## Nb2W2CN in I-4m2
PBEsol results
elastic constant C33: 455.5 GPa
elastic constant C44: 145.2 GPa
polarization-averaged intraband plasma energy: 4.624 eV
basal-plane Drude plasma energy ħω_p: 4.816 eV
c-axis Drude plasma frequency: 4.214 eV
bulk resistivity × MFP, directional mean: 11.85 10⁻¹⁶ Ω m²

## ZnNbTiHf in P4mm
vdW-DF3-opt1 results
theoretical E_gap: 0.00 eV

## ordered Rb0.6Li0.4I in Immm
PBEsol+D3(BJ) results
me*: 0.27 m_e

## Bi2SrO4 in C2/m, (100) in-plane biaxial strain of -1.5%
r2SCAN+D3(BJ) results
V/N: 17.6 Å³/atom

## SnB2TiS6 in R-3, (0001) in-plane biaxial strain of -0.5%
LDA results
V/N: 18.7 Å³/atom

## CuAu-ordered copper aluminum selenide, under uniaxial strain of -1.6% in the [110] direction
rVV10 results
min. optical phonon freq. at Γ (imag. as negative): 17.01 cm-1

## Co2HfSi2 in I4/mmm, -1.5% biaxial strain in the (100) plane
PBEsol results
intrinsic resistivity at 300 K: 12.8 uOhm cm

## PtNiCo4Fe6 in C2/m
PBEsol results
K0: 201 GPa

## HfIrCu in Cmcm
r2SCAN results
min. optical phonon freq. at Γ (imag. as negative): 86.43 cm-1

## Pb2CaBr6 in R-3m
LDA results
V/N: 31.7 Å³/atom

## SnSeS4 in P2/m
rVV10 results
shear modulus (VRH average): 20.12 GPa
E_Hill: 50.98 GPa
Voigt-Reuss-Hill Poisson ratio ν_VRH: 0.267

## Ga2Al3N5 in Imm2
PET-OMat-S (machine-learned potential) results
K0: 182 GPa